DFT results

| Formula | Space group | System | Method | Result |
|---|---|---|---|---|
| (110) Ni1 Rh3 surface | Pmmm, No. 47 | 8.6 Å thick | DFT-LDA | electronic DOS in a window of about ±0.2 eV centered on the Fermi energy 1.792 states/eV per atom |
| Cr1 Pt5 | P4/mmm, No. 123 | - | r2SCAN meta-GGA | electronic DOS in a window of about ±0.2 eV centered on the Fermi energy 1.175 states/eV per atom; spin polarization near the Fermi level 36.62 %; highest spin magnetic moment among all atomic sites 3.001 μB |
| (0001) Al1 Cu1 W1 surface | P3112, No. 151 | 8.5 Å thick | HSE06 hybrid DFT | electronic DOS in a window of about ±0.2 eV centered on the Fermi energy 0.455 states/eV per atom |
| Mn1 Ni5 | Cmmm, No. 65 | - | vdW-DF2 | electronic DOS in a window of about ±0.2 eV centered on the Fermi energy 1.179 states/eV per atom; spin polarization near the Fermi level -18.75 %; highest spin magnetic moment among all atomic sites 3.096 μB |
| (110) Co3 Fe4 Pd1 surface | I41/amd, No. 141 | 10.2 Å thick | r2SCAN meta-GGA | electronic DOS in a window of about ±0.2 eV centered on the Fermi energy 0.588 states/eV per atom; spin polarization near the Fermi level -49.95 %; highest spin magnetic moment among all atomic sites 3.291 μB |
| Bi1 In2 Sr1 | Pmmn, No. 59 | - | r²SCAN+SOC | electronic DOS in a window of about ±0.2 eV centered on the Fermi energy 0.364 states/eV per atom |
| Co2 Ga3 Rh1 Zr3 | - | (10-10) thin film, thickness ≈ 12 Å, indices referred to the ordered cell, Fe substituted for the outermost Co | r2SCAN meta-GGA | electronic DOS in a window of about ±0.2 eV centered on the Fermi energy 0.753 states/eV per atom |
| (10-10) Ga1 Mg1 Pd1 surface | P-62m, No. 189 | 8.5 Å thick | HSE06 hybrid DFT | electronic DOS in a window of about ±0.2 eV centered on the Fermi energy 0.293 states/eV per atom |